Simulation summary

With PBEsol ΔSCF on r2SCAN+rVV10 geometries, we obtain for a C atom (in a molecule with no bond to the surface; bonded to 3 H and N; one of 2 alike) of intact adsorbed HNMe2 on hydroxylated α-quartz SiO2(0001) (9.7 geminal OH/nm²) (coverage = 0.70/nm2) (remark: not checked against measurements) a core-level C 1s binding-energy shift (relative to C bonded to 3 H and N in gaseous HNMe2) of 0.87 eV.